With r²SCAN+rVV10, we obtain for Hg4CdGa2Te8 [I-4m2, #119] a modulus of elasticity in shear of 15 GPa and a Young's modulus of elasticity of 39 GPa.
With RPBE, we obtain for Li4Tb3Sn4 [Immm, #71] (remark: −0.96 eV on another face) a RPBE ΔE_ads(*N) of -0.37 eV.
Calculations on Ga2GeSe [I-42d] with DFT-r2SCAN yield a splitting between the lowest and next conduction bands at the conduction band minimum of 1.01 eV, a smallest energy separation to the next band among states near the valence band maximum of 0.00 eV, a hole effective mass in the lightest direction of 0.49 m_e, a mh* along the heaviest direction of 0.58 m_e, a splitting between the spin-up and spin-down valence band maxima of 0.00 eV and an energy separation between the highest and second-highest valence bands at the VBM k-point of 0.01 eV.
With the study of a defect (r²SCAN+rVV10, against HSE06's band edges), we obtain for a C interstitial in ReTe2 [P-1, #2] a defect formation energy (DFE) with EF at the center of the band gap, under defect-favoring growth conditions of 3.18 eV and a midgap interstitial formation energy E_form relative to the elemental phase of 2.87 eV.